| crystal | space group | system | functional | result |
|---|---|---|---|---|
| GdNiZn | P31m | - | HSEsol | density of states N(E) averaged over approximately EF ± 0.4 eV 0.529 states/eV per atom; spin polarization ratio near the Fermi energy 7.38 %; largest local spin magnetic moment μ_spin 7.163 μB |
| In2SeS | Pmn21 | (110) surface, 11.4 Å film | HSE12 | electron affinity χ 4.60 eV |